DFT results

(211) antiperovskite Co3InN surface by r2SCAN -> surface energy 1.66 J/m2
CsPt2Te3 (Pmmn), (100) surface by r²SCAN+rVV10 -> surface energy 0.32 J/m2
(010) triclinic CuLiN16Na14O16Si16 surface (P1) by r2SCAN -> surface energy 0.48 J/m2
(01-15) rhombohedral magnesium titanium oxide MgTi2O3 surface (R-3m) by r2SCAN -> surface energy 1.48 J/m2